Calculated properties

Compound & System & Method & Remark & Hirshfeld moment of Ru [μB] & Net spin moment [μB] \\
\hline
one Ru atom on free-standing graphene with a single C vacancy, at 6% biaxial tension & at the transition state for passing through & r2SCAN+rVV10 & the spin state depends on the k-mesh & 0.98 & 1.04 \\